Computed values

PET-OMAD-S (machine-learned potential) run on Sc3Cu (Immm), (010) surface, film 9.5 angstroms in thickness finished: surface energy = 1.03 J/m2
HSE06 hybrid DFT run on SrHfIr2Al (I-4m2) finished: density of states within about 0.2 eV of the Fermi level = 0.409 states/eV per atom
HSE06 hybrid DFT run on Rb4Hg2O (C2/m), (010) surface, film 4.2 angstroms in thickness finished: calculated band gap = 0.00 eV
BEEF-vdW run on Mg4Pt2PdAg (R-3m), neutral palladium-on-magnesium antisite (14-fold site), 32-atom supercell, elemental reference states (remark: doubtful: it includes the strain energy of another functional's geometry) finished: defect formation energy = 0.85 eV